Simulation summary

formula	symmetry	system	functional	remark	work function [eV]
Ta$_{5}$Mo$_{3}$(010) surface	#12	6.4 Å film	PBEsol	-	4.05
Fe$_{5}$PtPdNi$_{3}$(110) surface	#99	3.7 Å film	r2SCAN	-	4.70
ordered InP$_{0.25}$As$_{0.75}$(11$\bar{2}$0) surface	#166	7.9 Å film	HSE06	-	4.88
PtIn$_{2}$(311) surface	#225	9.6 Å film	HSE12	-	4.38
Au5Al	P-62m	(10-10) surface, 4.3 Å film	HSE06	doubtful: the k-mesh, or the interpolation on it, may be too coarse	4.87
Ta$_{6}$Nb$_{5}$(100) surface	#12	17.6 Å film	rev-vdW-DF2	-	3.74
FePt4Ni4	I4/mmm	(110) surface, 11.1 Å film	r2SCAN	-	5.19
PtBi$_{2}$Se(11$\bar{2}$0) surface	#166	4.0 Å film	HSE06	-	4.35
Hf2Ta2C3	C2/m	(001) surface, 10.6 Å film	rev-vdW-DF2	-	4.16
V$_{3}$C$_{2}$(010) surface	#63	9.3 Å film	r2SCAN+rVV10	-	4.78
VSiSb(100) surface	#129	5.3 Å film	HSE12s	-	4.11
La$_{5}$In$_{3}$(101) surface	#140	11.0 Å film	HISS	-	3.18